When Co2Gd3Ge7 [Cmmm] is calculated with DFT-r2SCAN, the volume is 18.4 Å³/atom.

We ran DFT-HSE06 on As2ClNd5O10 [C2/m] (remark: 4f levels left out) and found that its calculated least direct gap is 4.55 eV.

We ran G0W0 from r2SCAN on CdCsP [P4/nmm] (start: r²SCAN) and found that its least direct gap by G0W0 from r2SCAN is 1.27 eV and its excess of the least direct gap over the band gap by G0W0 from r2SCAN is 0.07 eV.

When the (11-21) surface of ZrRuSi [P-62m] is calculated with the study of adsorption in HSE06+D4 (starting from r2SCAN's structures), the adsorption energy of H by HSE06+D4 is -1.42 eV.

We ran learned potential, on a structure that it relaxed and DFT didn't on FeNi2O4(3 1 0) surface [Fd-3m] (slab: large) and found that its adsorption energy of H2O by a learned potential, on a structure that it relaxed and DFT didn't is -0.92 eV and its adsorption energy of H2O less that of NH3 by a learned potential, on a structure that it relaxed and DFT didn't is 0.311 eV.

We ran DFT-r2SCAN on BaO3Sr2(10-11) surface [P-3m1] and found that its surface energy is 0.70 J/m2.

When Fe9Ga7O24 [P1] is calculated with r2SCAN+U, the shear modulus is 75 GPa and the Young's modulus is 199 GPa.

When F6HfZn [Fm-3m] is calculated with DFT-HSE06, the calculated least direct gap is 9.24 eV.

When padmaite (BiPdSe) is calculated with r2SCAN+rVV10, the formation energy is -0.41 eV/atom.

When LaMoN2 [Pnma] (spin polarization neglected) is calculated with DFT-r2SCAN, the calculated band gap is 0.00 eV.

When GeMgO6Te(0001) surface [P-31c] is calculated with the study of adsorption in HSE06 (starting from r2SCAN's structures), the adsorption energy of H by HSE06 is 0.60 eV.

When HfN3Zr5 [C2/m] is calculated with DFT-r2SCAN, the shear modulus is 93 GPa and the Young's modulus is 236 GPa.

When Ga2TeSe2 [I41md] is calculated with the study of doping limits (r2SCAN+rVV10, against HSE06's band edges), the n-type doping limit below the conduction-band bottom is 0.24 eV.

We ran r2SCANh on Al15N16O16SbZn16 [Cm] and found that its magnetic moment is 0.00 μB/atom.

When the (001) surface of Fe2CoGa4 [C2/m] is calculated with DFT-r2SCAN, the adsorption energy of whole NH3 in r2SCAN is -0.77 eV.

We ran DFT-r2SCAN on Ga2Ir3Y [P6/mmm] and found that its volume is 17.0 Å³/atom.